Within r²SCAN+rVV10, against HSE06's band edges, the Ru$_{\mathrm{Ta}}$ defect in orthorhombic Ba$_{3}$TaAs$_{3}$O [Pnma] is found to have an E$_{C}$ − E$_{D}$ of 0.99 eV, an acceptor energy level E$_{A}$ measured from the top of the valence band of 1.02 eV, a deepest defect level measured from the nearest band edge of 0.64 eV, a peak emission energy E$_{em}$ of the defect of 0.76 eV and a classical capture barrier of 0.60 eV.

tetragonal Hf$_{3}$TiO$_{8}$ [I$\bar{4}$2m] was studied in r²SCAN, where its O vacancy formation energy E$_{vac}$ at the surface equals 6.02 eV.

Within r²SCAN, monoclinic Dy$_{2}$Nb$_{3}$Si$_{4}$ [P2$_{1}$/c] (remark: 4f moments left out) is found to have a magnetic moment per atom of 0.0 Bohr magnetons per atom.

Al on Sn's site in In4Sn3O12 [P-1] was studied in the study of a defect (r²SCAN, against HSE06's band edges), where its defect formation energy for a midgap Fermi level, minimized over the allowed atomic chemical potentials equals 1.83 eV.

Within r²SCAN+rVV10, the (101) face of tetragonal ZrTi$_{2}$Ga$_{5}$ [I4/mmm] is found to have a vacuum work function of 4.4 eV.

Within r²SCAN, tetragonal CaLa$_{2}$S$_{4}$ [I$\bar{4}$2d] is found to have a formation energy of -2.5 eV atom⁻¹.

orthorhombic AuSbS [Pnma] was studied in r²SCAN, where its atomic volume equals 26 Å^3/atom.

Within band alignment (HSE06, as a correction to r²SCAN+rVV10), the (100) face of orthorhombic MgZn$_{2}$S$_{3}$ [Cmc2$_{1}$] is found to have a HSE06 minimum band offset relative to rutile TiO$_{2}$ of -1.24 eV, a hole barrier Φ$_{h}$ from rutile TiO$_{2}$ at the HSE06 level of -1.24 eV and a HSE06 conduction band minimum of the most stable surface referenced to the rutile TiO$_{2}$ CBM of 1.82 eV.

Within r²SCAN+rVV10, the (001) face of tetragonal AgIn$_{2}$AsTe$_{2}$ [I$\bar{4}$m2] is found to have a VBM depth below vacuum of 5.0 eV.

orthorhombic CaVSi$_{4}$O$_{11}$ [Pna2$_{1}$] was studied in r²SCAN+U, where its formation energy equals -3.0 eV atom⁻¹.

The Va$_{\mathrm{Ni}}^{×}$ defect in cubic Ni$_{2}$TiO$_{4}$ [Fd$\bar{3}$m] was studied in r²SCAN+U, where its total magnetic moment change ΔM upon vacancy formation equals -4 μ_B.

Within r²SCAN, Ag3Al [P4/nmm] is found to have an atomic volume of 17 Å^3/atom.